Crystal, Symmetry, Method, B_0 [GPa], observed
β-cristobalite SiO2, I-42d, DFT (PBEsol), 22, SiO2 (phase not stated): bulk modulus = 38 GPa (silica)